{"compound": "regular near-interface Si–Si bond in SiO2/Si(001) model 3", "system": "1.6 Å into the Si from interface 1, total charge 0, reaction: Si-Si + NH3 → Si-NH2 + H-Si", "method": "HSE06", "remark": "one path at one site in one model; not checked against measurements", "forward barrier height [eV]": 2.80, "energy of the transition state relative to the final state [eV]": 1.68, "ΔE = E_final − E_initial [eV]": 1.12}
{"compound": "a-Ga-Zn-O (cation ratio Ga:Zn = 1:1)", "system": "O atom (bonded to 2 Ga and 1 Zn; 2.78 Å from the defect) at an O vacancy holding one H (charge -1; as H on metal; the missing O was bonded to 2 Ga and 1 Zn; nearest metals Ga at 1.8 Å, Ga at 1.8 Å, Zn at 2.4 Å, Zn at 3.0 Å and Zn at 3.3 Å)", "method": "HSE06 on r2SCAN geometries", "remark": "such values missed their lab check; a learned potential made the glass; metals trap two of the electrons", "¹⁷O quadrupolar coupling constant C_Q [MHz]": 5.68}
{"compound": "Al4Sb3As", "space_group": "P-43m", "system": "Bi on Sb's site, an ordered alloy, with the pure elements as reservoirs", "method": "r2SCAN+rVV10 with HSE06 band edges", "remark": "not checked against measurements", "formation energy for EF in the middle of the band gap [eV]": 0.60, "ground-state defect charge for EF − EV = Eg/2 [e]": 0.00}
{"compound": "bare AlAs(110)", "system": "reaction Sb2(g) → Sb2* (adsorption of a growth species), 1.36 nm² supercell", "method": "r2SCAN+rVV10", "remark": "not checked against measurements", "adsorption energy, negative when bound [eV]": -1.98}